Calculated properties

| formula | system | theory | atomic spin population (Voronoi partitioning) [electrons] |
|---|---|---|---|
| monoclinic HfO<sub>2</sub> | defect pair of niobium incorporated on the hafnium sublattice and the hydrogen interstitial (Nb<sub>Hf</sub>–H<sub>i</sub>), charge +1, spin 1/2, about C1 symmetry, nucleus: Hf with 7 O at 2.04 to 2.24 Å, 3.52 Å from the atom with the most spin | r²SCAN on HSE06 geometries | 0.004 |